Sn2GaAuBa [I4mm]
functional: WC
formation energy: -0.61 eV atom⁻¹

LaRb3Br6 [C2/m]
functional: SevenNet-0 (machine-learned potential)
formation energy: -2.00 eV atom⁻¹

SnIn2AgAu2 [P-4m2]
functional: rMS-RPBEl
formation energy: -0.19 eV atom⁻¹

ordered HfS0.25Se1.25Te0.5 [Pm]
functional: MS-B86bl
remark: doubtful: it includes the strain energy of another functional's geometry
formation energy: -1.05 eV atom⁻¹

Ga3La2Y [P4/mmm]
functional: PBEsol
formation energy: -0.60 eV atom⁻¹

Ti2As [P-62m]
functional: r²SCAN
formation energy: -0.93 eV atom⁻¹

KRbCdZn2Se4 [Cm]
functional: SevenNet-l3i5+D3(BJ) (machine-learned potential)
formation energy: -0.88 eV atom⁻¹

ordered BaZn0.5Cd1.5O3 [C2]
functional: r²SCAN
formation energy: -1.82 eV atom⁻¹

GaInScY [F-43m]
functional: rev-vdW-DF2
remark: doubtful: it includes the strain energy of another functional's geometry
formation energy: -0.52 eV atom⁻¹

TiMoZn4 [P4/mmm]
functional: HSE06
formation energy: -0.03 eV atom⁻¹

GaSrBS4 [P4/nbm]
functional: r²SCAN
formation energy: -1.23 eV atom⁻¹

RuNb5 [Cmmm]
functional: PET-OMat-S (machine-learned potential)
formation energy: -0.14 eV atom⁻¹

PdPtZr2 [Cmmm]
functional: LDA
formation energy: -0.80 eV atom⁻¹

InZn2Ca2 [Immm]
functional: HSE06
formation energy: -0.34 eV atom⁻¹

SnGa2Si3O11 [P1]
functional: SevenNet-l3i5+D3(BJ) (machine-learned potential)
formation energy: -2.23 eV atom⁻¹

SrZrO2S [P4mm]
functional: PBEsol
formation energy: -2.91 eV atom⁻¹

Tl12Mn [Im-3]
functional: SevenNet-l3i5 (machine-learned potential)
formation energy: 0.12 eV atom⁻¹

Zr4CN3 [Pmmm]
functional: AM05
formation energy: -1.82 eV atom⁻¹

Cd2LaZn3 [P6/mmm]
functional: r²SCAN
formation energy: -0.24 eV atom⁻¹

Ti4CuRh3 [P4/mmm]
functional: SCAN
remark: doubtful: it includes the strain energy of another functional's geometry
formation energy: -0.69 eV atom⁻¹

ordered Ag2Si0.5Ge0.5S3 [Cm]
functional: AM05
remark: doubtful: it includes the strain energy of another functional's geometry
formation energy: -0.23 eV atom⁻¹

InSc2Hf6 [Immm]
functional: HSE06
formation energy: -0.02 eV atom⁻¹

LiICl2 [P6_3/mmc]
functional: PBEsol+D3(BJ)
formation energy: -1.21 eV atom⁻¹

PbB2ZrS3O3 [P1]
functional: PBEsol
formation energy: -1.63 eV atom⁻¹